Compound & System & Theory & Remark & Impurity segregation energy with respect to the substitutional position in bulk W (negative = attractive) [eV] \\
\hline
chlorine at the [1-10] tilt Σ3 (112) symmetric coincidence-site-lattice grain boundary in BCC W & segregation site: most compressed W, boundary area per solute atom = 0.74 nm² & r²SCAN & this method missed its lab check & -0.32 \\